Simulation summary

crystal  system  functional  remark  defect level E(0/-1) − E$_v$, hydrostatic strain with ΔV/V₀ = -1.5% [eV]  defect level E(0/-1) − E$_v$, hydrostatic strain with ΔV/V₀ = +1.5% [eV]  (0/-1) charge transition level above the VBM at -2% biaxial strain in the (001) plane [eV]  (0/-1) charge transition level above the VBM at +2% biaxial strain in the (001) plane [eV]  defect level E(0/-1) − E$_v$ in the most stable orientation, uniaxially stressed along [100] to -1% strain [eV]  defect level E(0/-1) − E$_v$ in the most stable orientation, uniaxially stressed along [100] to +1% strain [eV]
AlN (aluminum nitride)  Ti–Zr defect pair (Ti$_{\mathrm{Al}}$–Zr$_{\mathrm{Al}}$), global-minimum configuration found for each charge state  HSE06  the spin is unsure; not checked against measurements  4.727  4.678  4.926  4.496  4.737  4.646